When the tetragonal magnesium acetylide(001) surface (P42/mnm) is calculated with r²SCAN, the E_vac − E_VBM is 6.38 eV. When the (001) surface of Pb2NiTeO6 (C2/m) is calculated with r²SCAN, the E_vac − E_VBM is 5.26 eV. We ran r²SCAN on the (100) surface of Bi3S4Cl (P21/m) and found that its E_vac − E_VBM is 6.27 eV. When the (110) face of tetragonal zinc beryllium telluride (ZnBeTe2) (I-42d) is calculated with r²SCAN, the E_vac − E_VBM is 5.48 eV. We ran r²SCAN on the tetragonal Al2Ga2Sb3As(114) surface (P-4m2) and found that its E_vac − E_VBM is 4.98 eV. When the (0001) face of trigonal lithium silver telluride (Li2Ag4Te3) (P-3m1) is calculated with r2SCAN+D4, the E_vac − E_VBM is 4.68 eV. When the (10-1) face of monoclinic lithium vanadium oxide (Li2VO3) (C2/m) is calculated with r²SCAN, the E_vac − E_VBM is 4.18 eV. When the (110) face of orthorhombic sodium zinc tin arsenide (NaZnSnAs) (P212121) is calculated with r²SCAN, the E_vac − E_VBM is 3.62 eV.